First-principles data

DFT (r2SCAN) run on PtNiAl3(11-20) slab in P3m1, 6.2 Å thick layer finished: mean distance to the nearest neighbour = 2.446 Å, distance between the film's outermost nuclei = 4.192 Å, shortest distance between two atoms = 2.375 Å
DFT (r2SCAN) run on HfTiSi(100) slab in P4/nmm, 11.2 Å thick layer finished: mean distance to the nearest neighbour = 2.656 Å, distance between the film's outermost nuclei = 9.579 Å, shortest distance between two atoms = 2.614 Å
hybrid DFT (HSE06) run on SrIn2SnO6(11-20) slab in R-3, 11.1 Å thick layer finished: mean distance to the nearest neighbour = 2.108 Å, distance between the film's outermost nuclei = 10.16 Å, shortest distance between two atoms = 1.962 Å
DFT-PBEsol run on iridium (Ir), (0001)-cut slab, around 13 angstroms thick, outermost iridium swapped out for palladium finished: mean distance to the nearest neighbour = 2.676 Å, height between the outermost atoms = 11.02 Å, distance from a replaced site to the nearest atom of the rest of the film = 2.730 Å
DFT-PBEsol run on V3WRu2, (010) film, about 13 Å thick ({110} on the underlying cubic axes), with Co for the outermost Ru finished: mean distance to the nearest neighbour = 2.492 Å, height between the outermost atoms = 10.48 Å, distance from a replaced site to the nearest atom of the rest of the film = 2.300 Å
DFT (r2SCAN) run on YPt2In(010) slab in P21/m, 8.7 Å thick layer finished: mean distance to the nearest neighbour = 2.771 Å, distance between the film's outermost nuclei = 6.648 Å, shortest distance between two atoms = 2.723 Å
hybrid DFT (HSE06) run on uranium trioxide (UO3) in P212121, (100) surface plane, 5.2 Å thick layer finished: mean distance to the nearest neighbour = 1.870 Å, distance between the film's outermost nuclei = 5.602 Å, shortest distance between two atoms = 1.745 Å
hybrid DFT (HSE06) run on perovskite zinc metagermanate(001) slab in Pnma, 10.0 Å thick layer finished: mean distance to the nearest neighbour = 1.894 Å, distance between the film's outermost nuclei = 9.217 Å, shortest distance between two atoms = 1.772 Å
DFT (r2SCAN) run on HfTiTa2Ge2(100) slab in I4mm, 7.6 Å thick layer finished: mean distance to the nearest neighbour = 2.699 Å, distance between the film's outermost nuclei = 6.099 Å, shortest distance between two atoms = 2.612 Å
DFT-PBEsol run on Mn2Ga2Sn in P-3m1, (0001) surface, 9.9 Å film finished: mean distance to the nearest neighbour = 2.505 Å, distance between the film's outermost nuclei = 8.672 Å, shortest distance between two atoms = 2.465 Å
DFT-PBEsol run on Nb2Co7 in C2/m, (001) surface, 17.5 Å film finished: mean distance to the nearest neighbour = 2.376 Å, distance between the film's outermost nuclei = 15.71 Å, shortest distance between two atoms = 2.257 Å
DFT (r2SCAN) run on RbSb(010) slab in P21/c, 7.2 Å thick layer finished: mean distance to the nearest neighbour = 3.196 Å, distance between the film's outermost nuclei = 6.036 Å, shortest distance between two atoms = 2.709 Å
DFT-PBEsol run on CrMnIrSi(110) slab in F-43m, 8.2 Å thick layer (remark: doubtful) finished: mean distance to the nearest neighbour = 2.472 Å, distance between the film's outermost nuclei = 6.487 Å, shortest distance between two atoms = 2.441 Å
hybrid DFT (HSE06) run on MgCd5Te6(010) slab in Cm, 20.6 Å thick layer finished: mean distance to the nearest neighbour = 2.805 Å, distance between the film's outermost nuclei = 18.95 Å, shortest distance between two atoms = 2.770 Å
DFT (r2SCAN) run on Hf4InC2As(11-20) slab in P-6m2, 5.0 Å thick layer finished: mean distance to the nearest neighbour = 2.346 Å, distance between the film's outermost nuclei = 4.193 Å, shortest distance between two atoms = 2.131 Å
DFT (r2SCAN) run on Ru2Ir(10-10) slab in P-3m1, 7.0 Å thick layer finished: mean distance to the nearest neighbour = 2.606 Å, distance between the film's outermost nuclei = 5.250 Å, shortest distance between two atoms = 2.589 Å